First-principles data

1. magnesia, interstitial Pd atom: r2SCAN with HSE06 band edges (remark: a lower state may be missing; such peaks were too low in GaN) peak emission energy E_em for electron capture at charge +1 (if radiative) 2.19 eV
2. insertion reaction Ta(CH3)3Cl2 + SiH2 → Ta(SiH2CH3)(CH3)2Cl2 in the gas phase: transition-state theory with Eckart tunneling on PW6B95-D3(BJ)//ωB97X-D3(BJ) (remark: the same calculation in ωB97M-V missed its lab check on rates; a lower saddle may exist; may be far slower at low pressure) log10 k at 100 °C (high-pressure limit, k in cm³ molecule⁻¹ s⁻¹) -15.2, log10 k at 200 °C (high-pressure limit, k in cm³ molecule⁻¹ s⁻¹) -14.8, log10 k at 300 °C (high-pressure limit, k in cm³ molecule⁻¹ s⁻¹) -14.4, log10 k at 400 °C (high-pressure limit, k in cm³ molecule⁻¹ s⁻¹) -14.2
3. V_O–F complex near the a-Al2O3/a-InGaZnO4 interface, 1.2 Å into the amorphous Al2O3 from interface 1: HISS (remark: one site in one model; shallow levels aren't counted; includes a wider rearrangement of the stack) only stable charge state within the gap of amorphous InGaZnO4 1 e
4. gas-phase reaction Hf(OEt)4 + H2S → Hf(OEt)3(SH) + EtOH: ωB97M(2)//PBE0-D3(BJ) (remark: not checked against measurements; the saddle lies below the separated products; the barrier from the reactants' complex may be much higher) one-step activation enthalpy at 298 K relative to the separated reactants 9.7 kJ mol⁻¹
5. B substituting for Si at the Σ3 (112)[1-10] symmetric tilt grain boundary in fluorite CoSi2, 2.89 solute atoms per nm²: DFT-r2SCAN closest B-Co approach 1.96 Å, closest B-Si approach 2.32 Å, boron solute charge by Bader partitioning -0.25 e, normal expansion relative to the clean grain boundary -0.16 Å
6. H-terminated Si0.5Ge0.5(100)-(2×1) (one H per dimer atom), band of the umbrella of CH3 bonded to Si (3 modes per cell) at the reacting site after the step Si-H* + SiMe3(NMe2) → Si-SiMe3* + HNMe2, 1.2 nm² cell: r2SCAN+rVV10 (remark: one random arrangement of the alloy; the product may have lower forms) lower end of the band's harmonic frequency range 1255 cm-1, ω_harm (highest mode of the band) 1267 cm-1, harmonic infrared absorption frequency for surface-normal polarisation 1262 cm-1, infrared absorption wavenumber (harmonic approx., in-plane field) 1256 cm-1
7. polar o-phase (Pca21) Hf0.5Zr0.5O2 (011) film with 8 layers of metal ions and vacuum on both sides, polar axis c, Hf and Zr in alternate planes, with 1 HCl taken up on each face per 37 Å² cell: r2SCAN+rVV10 (remark: not checked against measurements; it may have no barrier to the lower form; only metastable) average bond length d_avg in cation layer 7 counted from the face on the positive side of the polarization 2.125 Å, average bond length d_avg in cation layer 8 counted from the face on the positive side of the polarization 2.141 Å
8. underdense amorphous InGaZnO4 of density 5.53 g/cm³, O atom (bonded to 2 In and 1 Ga; 2.64 Å from the defect) at an O vacancy holding one H (charge +1; as H on metal; the missing O was bonded to 1 In and 2 Ga; nearest metals Ga at 1.8 Å, Ga at 1.8 Å, In at 2.2 Å, Zn at 3.4 Å and In at 3.4 Å): DFT-r2SCAN (remark: such values missed their lab check; a learned potential made the glass) C_Q(¹⁷O) 5.21 MHz, η (EFG) 0.27
9. adsorbate-free anatase TiO2(101), etch step *TiCl3 + HCl(g) → *TiCl3-Cl + H (on 1 O) (HCl splitting its H-Cl bond; once the site has reacted with 3 HCl), 1.16 nm² cell: ωB97M-V//r2SCAN+rVV10 (remark: not checked against measurements) reactant adsorption energy before reaction (negative means binding) -0.66 eV
10. gas-phase conversion of PtCl2(CO)2 to Pt(CH3O)Cl(CO)2 via protonolysis by CH3OH with release of HCl: PW6B95-D3(BJ)//ωB97X-D3(BJ) (remark: the same calculation in ωB97M-V missed its lab check on transition metals' reaction enthalpies) ΔH_rxn at 298 K 74.3 kJ mol⁻¹
11. tetragonal (P42/nmc) HfO2 with Sc on 6.25% of the cation sites and compensating vacancies on 1.56% of the O sites, clamped to the polar phase's (111) plane at +2% biaxial strain, in its own lowest orientation, one quasi-random Hf30Sc2O63 cell: r2SCAN+rVV10 (remark: the tetragonal cell is distorted, and is tetragonal only on average) average Born effective charge of Sc 3.87 e, average Born effective charge of Hf 5.17 e, average Born effective charge of O -2.59 e
12. monoclinic (P21/c) ZrO2 with Gd on 12.5% of the cation sites, Si on 6.25% of the cation sites and compensating vacancies on 3.12% of the O sites, stress-free, one quasi-random Zr26Gd4Si2O62 cell: DFT-HSE06 (remark: not checked against measurements) smallest pseudocubic lattice constant 5.198 Å, b_pc (a_pc ≤ b_pc ≤ c_pc) 5.231 Å, largest pseudocubic lattice parameter 5.350 Å
13. an O vacancy near the interface of amorphous SiO2 on amorphous InGaZnO4 (model 2), 5.5 Å into the amorphous InGaZnO4 from interface 2, at a site bonded to 3 Ga + 1 In: DFT-HSE06 (remark: one site in one model; this method missed its lab check) A_iso(115In) of the atom with the highest spin population, q = +1 7213.0 MHz
14. a single Rh adatom at an A step (with a square microfacet), with Sn in every second site of its edge, of Rh(111): r2SCAN+rVV10 (remark: this method missed its lab check on barriers; the slab's magnetism may be an artefact; the added element's arrangement is assumed) diffusion barrier for hops on the terrace above the step 0.094 eV, diffusion barrier for hopping along the lower step edge 0.656 eV, step-edge crossing barrier for a downward hop, referenced to the adatom at the upper edge 0.859 eV, Schwoebel barrier for hopping over the step edge (descent saddle less terrace saddle) 0.810 eV, energy barrier for an adatom at the upper step edge to descend by exchange with a step-edge atom 0.137 eV, Ehrlich–Schwoebel barrier for exchange (step-descent saddle energy minus terrace saddle energy) 0.088 eV
15. tungsten (No. 229), vacancy-mediated migration of Si, on W's site, paired with a vacancy of W: optB86b-vdW on r2SCAN geometries (remark: the same calculation in r2SCAN missed its lab check on differences between solutes) activation energy for diffusion including vacancy formation, thermal equilibrium vacancies 4.81 eV, activation energy of diffusion at a fixed vacancy concentration 1.54 eV
16. bare Ge(100)-p(2×2), buckled-dimer reconstruction, reaction Hf(NEtMe)4 → Hf(NEtMe)3* + NEtMe* (dissociative adsorption), 1.28 nm² cell: r2SCAN+rVV10 (remark: not checked against measurements) reactant adsorption energy (negative if bound) -2.78 eV, E_rxn (product vs. separated reactants) -2.13 eV, reaction energy for the lowest-energy site found, from separated reactants to product -2.93 eV
17. Sc-doped polar orthorhombic Hf0.5Zr0.5O2 (Pca2₁) with Sc on 6.25% of cation sites and charge-compensating vacancies on 1.56% of O sites, (111) film at -1% biaxial strain, one quasi-random Hf15Zr15Sc2O63 cell, uniform polarization reversal with the polar and spacer layers swapping roles: DFT-r2SCAN (remark: the same calculation in r2SCAN+rVV10 missed its lab check; real films switch at far lower fields) homogeneous-switching coercive field from the path's steepest slope, forward 11.4 MV/cm, intrinsic E_c from the steepest slope of the path (backward) 10.5 MV/cm
18. MIM structure with a monoclinic HfO2(010) dielectric, TiN(001) electrodes and 7.5 × 10¹⁴ cm⁻² of excess O, O atom (bonded to 4 Hf at 2.06 to 2.38 Å; 4.5 Å into the monoclinic HfO2(010) from the electrode's outer plane) in a stack: r2SCAN ΔSCF (remark: atoms' shifts narrowly missed their lab check; one small model of the interface; the shift's zero is unsure by a few tenths of an eV) O 1s core-level shift with respect to the mean binding energy 3–5.5 Å from the metal in m-HfO2(010) 0.25 eV
19. 4H-silicon carbide, substitutional Fe on the Si site, 4H polytype, charge -1, spin 5/2, on the hexagonal site of Si, about C3v symmetry, nucleus: C with 3 Si at 1.84 to 1.85 Å and 1 Fe at 2.01 Å, 2.01 Å from the atom with the most spin, mean of 3 alike: r2SCAN on HSE06 geometries (remark: in a test radical the isotropic part was over 25% off the all-electron value) isotropic HFCC for ¹³C 5.20 MHz, ¹³C anisotropic hyperfine parameter b (A∥ = a + 2b) 3.03 MHz
20. RuCp2 adsorbed on amorphous Al2O3 with 7.2 OH per nm², coverage 0.90 per nm², intact: RPA@PBEsol//r2SCAN+rVV10 (remark: not checked against measurements; one small patch, and a learned potential made the glass; the surface is metastable, as it has a lower form) adsorption energy E_ads (negative = exothermic) -0.57 eV
21. an N vacancy near the interface of Si3N4 on the polar faces of Al0.25Ga0.75N, 0.8 Å into the Al0.25Ga0.75N from interface 2, the N face, (000-1), of Al0.25Ga0.75N against Si3N4, at a site bonded to 3 Ga + 1 Si: TASK (remark: one site in one model; the same calculation in HSE06 missed its lab check) defect transition level (+3/+1) above E_V of Al0.25Ga0.75N 0.23 eV, defect transition level (+1/0) above E_V of Al0.25Ga0.75N 2.50 eV, defect transition level (0/-1) above E_V of Al0.25Ga0.75N 2.65 eV
22. Si dangling bond with mixed back-bonding (two O, one Si) near SiO2-covered Si(110), 1.4 Å into the amorphous SiO2 from interface 1, total charge 0, reaction: Si-H + H2O → Si-OH + H2: RPBE (remark: one path at one site in one model; the products have a lower arrangement; not checked against measurements) final-state energy E_FS measured from the neutral passivated site and gas-phase H2O at infinite separation 0.38 eV
23. isolated neutral Kr–Te atom pair, lowest electronic state found: scalar-relativistic r2SCAN HOMO energy at 0.7 Å -3.82 eV, HOMO energy at 0.8 Å -3.79 eV, HOMO energy at 0.9 Å -3.91 eV, HOMO energy at 1 Å -4.06 eV, HOMO energy at 1.1 Å -4.16 eV, HOMO energy at 1.2 Å -4.22 eV
24. Si(111), with one H on each top Si atom, band of the bend of SiH bonded to three Si (2 modes per cell) at the reacting site before the step Si-H* + HfCl4 → Si-HfCl3* + HCl, 1.2 nm² cell: DFT-PBEsol (remark: not checked against measurements) out-of-plane IR intensity per cell 0.0 km/mol
25. dissociative electron attachment to gas-phase NbF yielding F⁻ and Nb: r2SCAN-D4//ωB97X-D3(BJ) (remark: not checked against measurements) E_th (thermochemical, 0 K) 2.55 eV
26. isolated neutral Cl–Ge atom pair, lowest electronic state found, relative to the separate atoms: scalar-relativistic ωB97M-V (remark: not checked against measurements) interaction energy ΔE_int at 1.1 Å 57.30 eV, interaction energy ΔE_int at 1.2 Å 36.42 eV, interaction energy ΔE_int at 1.3 Å 22.13 eV, interaction energy ΔE_int at 1.4 Å 12.51 eV, interaction energy ΔE_int at 1.5 Å 6.141 eV, interaction energy ΔE_int at 1.6 Å 1.990 eV
27. bare Ru(0001), surface Ru atom (bonded to 9 Ru, and to C of the adsorbate; level with the adsorbate-free surface's top heavy atom; one of 3 alike) beside intact adsorbed benzene, coverage 0.99 per nm²: r2SCAN ΔSCF on r2SCAN+rVV10 geometries (remark: its lab check passed, but had no case like this) ruthenium 3d5/2 electron binding energy below the Fermi level after calibration against a single experimental peak 279.73 eV, ruthenium 3d5/2 core-electron binding energy shift (ΔCEBE) from the same level in the substrate -0.27 eV, ΔBE_initial(Ru 3d5/2) vs. substrate peak -0.25 eV, Ru 3d5/2 XPS shift due to final-state effects, measured from the substrate's own peak -0.02 eV
28. gaseous La(OH)3⁺, doublet, cation of: trihydroxolanthanum: ωB97X-D3(BJ) q_Hirshfeld(La) 1.37 e, lowest Hirshfeld group charge among the hydroxyl ligands -0.25 e, highest Hirshfeld charge on an OH ligand -0.06 e, Hirshfeld spin population ρ_spin(La) -0.02, lowest spin population of any hydroxido ligand from Hirshfeld analysis 0.00, highest Hirshfeld spin population of any OH ligand 0.51
29. ZrCl4 on hydroxylated β-Ga2O3(010) with 5.8 μ1-OH and 5.8 bridging OH per nm², coverage 0.73 per nm², reacted: split into ZrCl3 (on Ga and O) and Cl (on Ga), 1 Zr-Cl bond opened: r2SCAN+rVV10 (remark: not checked against measurements; other products may be lower) energy of reactive adsorption from the gas phase, negative for exothermic adsorption -2.57 eV
30. Mo vacancy on Si-terminated A15 Mo3Si(210), ideal cut, lowest-energy termination: RPBE (remark: the same calculation in r2SCAN missed its lab check on pure metals' adatoms; this ideal face wouldn't be stable in equilibrium) migration energy barrier in the [001] direction 1.41 eV
31. gaseous Ir(NH3), name: ammineiridium: B2GP-PLYP-D3(BJ)//ωB97X-D3(BJ) (remark: not checked against measurements; spin-contaminated) IP_vert 6.83 eV, IE_ad 6.85 eV, adiabatic EA (anion relaxes to weakly associated fragments) 0.82 eV
32. Ga-terminated GaSb(001) capped with Al2O3, Al atom (bonded to 5 O at 1.74 to 1.97 Å; 2.8 Å into the amorphous Al2O3 from the interface) in a stack: r2SCAN ΔSCF on HSE06 geometries (remark: atoms' shifts narrowly missed their lab check; one small model of the interface; the frozen core made Al's shifts 12% off in test molecules) Al 2p core-electron binding energy shift (ΔCEBE), with the a-Al2O3 interior average set to zero -0.48 eV